First-principles data

When Li$_8$O$_2$BrCl$_3$ [Amm2] is calculated with r²SCAN, the mixing energy relative to Li$_4$OBr$_2$ and Li$_4$OCl$_2$ in the I4/mmm structure is 3.718 meV atom⁻¹.